formula & space group & case & method & remark & result \\
\hline
SrAgAs & P63/mmc & (10-11) surface, ending in half a plane of Sr over Ag, from the bulk band edges & r2SCAN & - & EA 2.30 eV \\
CaV₃Sb₄ & Fmmm, #69 & Al as a dilute alloying solute & r2SCAN & it replaces Sb; with a chemical potential of -0.27 eV for the replaced atom & heat of solution ΔH_sol from the pure element -0.37 eV \\
ScSiTe₃ & P3̄1m, #162 & nitrogen-for-tellurium substitution & HSE06 & - & acceptor ionization energy (-1/0) 0.05 eV; (-1/0) defect level below the bottom of the conduction band 1.19 eV \\
NiGeS₃ & Amm2, #38 & - & HSE06 & - & computed E_g (1L) 2.10 eV \\
Nb₃SiB & P4/mbm, #127 & randomly substituted solid solution & r2SCAN & - & enthalpy of mixing 44.4 meV atom⁻¹; interaction parameter Ω 0.444 eV per shared site; density ρ 7.37 g/cc; excess volume relative to Vegard's law 0.7 % \\
InGa7N8 & Cm & (021) surface, ending in Ga4N3 over N, from the bulk band edges & r2SCAN & - & EA 4.13 eV \\
(100) ordered ZnSnAs₀.₅P₁.₅ surface & C2, #5 & a half layer of P termination above ZnSn, from the bulk band edges & HSE06 & - & EA 4.14 eV \\
Sr₃As₄ & Fdd2, #43 & carbon-for-arsenic substitution, Wyck. 16b, frac. coords. 0.09 0.5 0.0 & r2SCAN+rVV10 with HSE06 band edges & - & zero-phonon line for hole capture in charge state -1 0.93 eV; reorganization energy for hole capture by the q = -1 defect 0.36 eV; average phonon energy ⟨ħω⟩ for hole trapping at a defect of charge -1 27 meV; HR factor S, lower limit (h⁺ capture, charge state -1) 13.5; classical energy barrier for hole capture by multiphonon emission at charge -1 0.23 eV; emission maximum assuming radiative hole capture by a center of charge -1 0.58 eV \\
polar orthorhombic hafnium(IV) oxide & Pca2₁, #29 & titanium-for-hafnium substitution neighboring a silicon-for-hafnium substitution & HSE06 & the host may rearrange around Si_Hf–Ti_Hf(+2) & pair binding energy (positive if bound) for (Si_Hf-Ti_Hf)⁺² from Si_Hf⁺¹ + Ti_Hf⁺¹ 0.47 eV \\
cinnabar (mercury(II) sulfide) & - & mercury-site vacancy & HSE06 & - & (0/+2) defect level above the top of the valence band 0.96 eV; (0/+2) defect level below the bottom of the conduction band 1.34 eV; (-2/0) defect level above the top of the valence band 1.05 eV; (-2/0) defect level below the bottom of the conduction band 1.25 eV \\
(110) SrZn₁₁ surface & I4₁/amd, #141 & SrZn termination above 2 Zn & r2SCAN & - & E_vac − E_F 3.30 eV \\
TiNbN2 & P4/mmm & (001) surface, ending in TiN over NbN and, on the other side, ending in NbN over TiN & r2SCAN & - & γ_avg 1.44 J/m^2; mean tensile surface stress τ (in-plane average) 5.3 N/m \\
(011) Sb₂F₇ surface & P2₁/m, #11 & a half layer of F termination above a half layer of F and F, from the bulk band edges & r2SCAN+rVV10 & - & EA 4.23 eV \\
ZnBe2S3 & Fdd2 & Zn vacancy, in the growth that favours it most & r2SCAN with HSE06 band edges & further charges may be stable & energy of formation for net charge +4 with the electron chemical potential at the VBM 2.23 eV; energy of formation for net charge +2 with the electron chemical potential at the VBM 1.53 eV; energy of formation for net charge 0 with the electron chemical potential at the VBM 2.75 eV; energy of formation for net charge -1 with the electron chemical potential at the VBM 3.36 eV; energy of formation for net charge -2 with the electron chemical potential at the VBM 4.96 eV \\
(001) Cs₂(UO₂)₂(SO₄)₃ surface & P4̄2₁m, #113 & a half layer of Cs termination above Cs, from the bulk band edges & r2SCAN & - & EA 3.70 eV \\
(001) ordered Sc₂Te₂.₅Se₀.₅ surface & C2/m, #12 & a half layer of Te termination above Te and Sc & r2SCAN+rVV10 & - & E_vac − E_F 5.44 eV \\
LaSc3(BO3)4 & C2/c & (11-1) surface, ending in O over 2 O & r2SCAN & - & vertical relaxation of surface oxygen (negative towards the centre of the slab) -0.13 Å \\
Bi3In5S12 & C2/m & interstitial In & HSE06 & - & (+1/+3) defect level above the top of the valence band 1.13 eV; (+1/+3) defect level below the bottom of the conduction band 0.96 eV \\
strontium metaborate (SrB₂O₄) & Pbcn, #60 & nitrogen-for-oxygen substitution, Wyckoff 8d, x = 0.21, y = 0.35, z = 0.15 & HSE06 & - & (0/+1) defect level above the top of the valence band 0.80 eV; donor ionization energy (0/+1) 6.03 eV; acceptor ionization energy (-1/0) 2.94 eV; (-1/0) defect level below the bottom of the conduction band 3.89 eV \\
Ti₆CN₂ & P4₂/mnm, #136 & C–N exchange defect, charge: 0 & r2SCAN & - & total energy change on exchanging the positions of two nearby atoms 0.04 eV \\
MgGe₂O₅ & P1̄, #2 & chromium-for-magnesium substitution & r2SCAN with HSE06 band edges & further charges may be stable & ZPL energy for electron capture by the +2 charge state 3.92 eV; relaxation energy for electron capture in charge state +2 0.92 eV; avg. phonon energy (e⁻ capture at q = +2) 79 meV; lower limit of the Huang-Rhys parameter for electron capture at q = +2 11.7; configuration-coordinate crossing-point barrier for electron capture by the +2 charge state 2.45 eV; PL band maximum ħω_max for radiative capture of a CBM electron in charge state +2 3.00 eV \\
CdSiAsP & Cc, #9 & arsenic-site vacancy, optimal growth conditions for forming the defect & r2SCAN with HSE06 band edges & - & energy of formation for net charge -3 with the electron chemical potential at the VBM 6.96 eV \\
La₂SnS₅ & Pbam, #55 & nitrogen-for-sulfur substitution, 4g site at (0.19, 0.07, 0) & r2SCAN with HSE06 band edges & - & (0/+1) defect level above the top of the valence band 0.59 eV; donor ionization energy (0/+1) 0.01 eV \\
CsErZnSe₃ & Cmcm, #63 & interstitial hydrogen atom & r2SCAN+rVV10 with HSE06 band edges & - & ZPL energy for electron capture by the 0 charge state 1.80 eV; relaxation energy for electron capture in charge state 0 1.41 eV \\
gudmundite (FeSbS) & - & chlorine-for-sulfur substitution & r2SCAN with HSE06 band edges & - & ZPL energy for electron capture by the +1 charge state 0.67 eV; relaxation energy for electron capture in charge state +1 0.17 eV; avg. phonon energy (e⁻ capture at q = +1) 35 meV; lower limit of the Huang-Rhys parameter for electron capture at q = +1 4.8; configuration-coordinate crossing-point barrier for electron capture by the +1 charge state 0.37 eV; PL band maximum ħω_max for radiative capture of a CBM electron in charge state +1 0.50 eV \\
Sn2Cl3F & C2/m & - & r2SCAN+rVV10 & - & Sn–F nearest-neighbor distance 2.31 Å; Sn–Cl nearest-neighbor distance 2.58 Å \\
(100) Co₂₃B₆ surface & Fm3̄m, #225 & B termination above 4 Co & r2SCAN & - & E_vac − E_F 4.52 eV \\
inverse spinel magnesium gallium oxide & Imma, #74 & zinc-for-gallium substitution, 4e site (0, 0.25, 0.63) & r2SCAN with HSE06 band edges & further charges may be stable & unpaired electron number in the q = 0 state 1; unpaired electron number in the q = -1 state 0.00 \\
C2A (Ca₂Al₂O₅) & Fmmm, #69 & self-trapped hole polaron & r2SCAN & - & energy gain upon self-trapping 0.36 eV; energy level above the valence band maximum 1.29 eV; distortion energy E_dist 0.93 eV; activation energy for hopping 0.12 eV \\
(110) brownmillerite-type Sr₂In₂O₅ surface & - & a half layer of In termination above O, from the bulk band edges & HSE06 & - & EA 2.04 eV \\
diamond-cubic germanium & - & gallium substitutional neighboring a bismuth substitutional & HSE06 & - & pair binding energy (positive if bound) for (Bi_Ge-Ga_Ge)⁰ from Bi_Ge⁺¹ + Ga_Ge⁻¹ 0.44 eV \\
In₂AlSb₃ & I4̄m2, #119 & silicon-for-aluminum substitution, optimal growth conditions for forming the defect & r2SCAN+rVV10 with HSE06 band edges & - & energy of formation for net charge +1 with the electron chemical potential at the VBM 0.42 eV; energy of formation for net charge 0 with the electron chemical potential at the VBM 1.34 eV; energy of formation for net charge -1 with the electron chemical potential at the VBM 2.48 eV; energy of formation for net charge -2 with the electron chemical potential at the VBM 4.17 eV \\